Computed values

Within PBEsol, silver as a solute on the (110) face of tungsten (Im-3m) (unreconstructed vicinal (5 4 -1) surface, steps along [1-11], terrace width 11.6 Å, one Ag per 8.2 Å of step length, Ag substituting for a surface-layer W atom at the foot of the step) (remark: converged only to about 0.04 eV) is found to have a change in the work function from the clean surface's of 0.00 eV.
an ordinary Si-O bond near the interface of Si4O5N2 with Si(001) (1.4 Å into the amorphous Si4O5N2 from interface 1, total charge 0, reaction: among the atoms of Si-O + H2, a step that breaks H-H and forms Si-H and O-H) was studied in HISS (remark: one path at one site in one model; a more direct path may be much lower; not checked against measurements), where its energy of the transition state relative to the neutral site alone and H2 in the gas equals 2.88 eV.